ScTeSe (Cmcm)
functional: r2SCAN
unit-cell edge length a: 4.035 Å
cell parameter along the b axis: 14.69 Å
c: 5.487 Å
density ρ: 5.138 g cm⁻³
average nearest-neighbor distance: 2.782 Å
minimum nearest-neighbour distance: 2.712 Å

stannite Cu2CdSnTe4, selenium-for-cadmium substitution (Se_{Cd}), 1-in-4 replacement
functional: r2SCAN
unit-cell edge length a: 6.276 Å
c: 12.36 Å
average distance from the dopant site to its 4 nearest neighbors: 3.008 Å
change in average atomic volume: 0.556 %